C5PbSi4 [#156] | DFT (r2SCAN) | calculated energy gap: 0.39 eV
BaNiO8Si2Sr2 [#164] | hybrid DFT (HSE06) | calculated energy gap: 5.54 eV